Task: estimate the r2SCAN meta-GGA result for Na2PbHgCl6 (R3) (+0.75% uniaxial strain along [1-100]).
Answer: strain averaged over the two transverse directions -0.287 %

Q: What does GGA-PBEsol give for La2CoGaSb (P4/mmm)?
A: The heat of formation is -0.7 eV per atom.

Q: What does HSE06 hybrid DFT give for Mg₂ScTi₃C₂Sn₂ (Fmmm, no. 69)?
A: The DOS within ~0.4 eV of EF is 0.476 states/eV per atom, the maximum zone-centre phonon frequency ω_max of the modelled cell is 624.0 1/cm and the formation energy referenced to the P4/mmm phases of MgSc₂CSn and MgTi₂CSn is 23.23 meV atom⁻¹.

Task: estimate the GGA-PBEsol result for Sc₄ZrRh (P4/mmm, no. 123).
Answer: C33 88.60 GPa, C44 46.10 GPa, direction-averaged Drude plasma frequency 2.931 eV, unscreened plasma energy in the basal plane 3.133 eV, bare c-axis plasma frequency ωp,c 2.478 eV and (ρλ)_avg over directions 16.18 10⁻¹⁶ Ω m²